Formula  Symmetry  System  Theory  Remark  Result
gallium zinc oxide (amorphous, 1 Ga per 1 Zn)  -  Ga atom (bonded to 4 O; 3.88 Å from the defect) at an O vacancy (charge 0; the missing O was bonded to 1 Ga and 2 Zn; nearest metals Zn at 1.4 Å, Ga at 1.7 Å, Zn at 1.9 Å, Ga at 3.1 Å and Ga at 3.4 Å)  HSE06 on r2SCAN geometries  such values missed their lab check; a learned potential made the glass  C_Q (e²qQ/h) of ⁷¹Ga 14.4 MHz
bixbyite Y2O3  -  Hf-O pair (Hf_Y–O_i), charge +1, C1 symmetry, local vibrational mode: the only one, mainly a stretch of O-O  RPBE at r2SCAN's lattice  its lab check passed, but had no case like this  wave number within the harmonic approximation 875 cm^-1
polar orthorhombic HfO2  Pca2_1  C-C pair (C_O–C_O), charge +1, spin 1/2, on the O site with 4 Hf at a mean 2.18 Å and the O site with 4 Hf at a mean 2.18 Å, about C1 symmetry, nucleus: O with 4 Hf at 2.11 to 2.33 Å, 3.48 Å from the atom with the most spin  r2SCAN on HSE06 geometries  the electron may be partly the host's own; in a test radical the isotropic part was over 25% off the all-electron value  ¹⁷O A_iso -15.0 MHz; ¹⁷O dipolar hyperfine coupling T (A∥ = a_iso + 2T) -3.79 MHz
α-cristobalite SiO2(101) with 4.9 single silanols per nm²  -  band of the bend of CH bonded to two C and Ru (mixed with the wag of CH2 bonded to two C; the 3rd highest in wavenumber of 8 such; one mode per cell) at the reacting site after the step Ru(chd)(CO)3 → Ru(chd)(CO)2* + CO (chd = 1,3-cyclohexadiene), 1.6 nm² cell  DFT-PBEsol  not checked against measurements; the product may have lower forms  infrared band strength per cell for out-of-plane polarisation 0.4 km/mol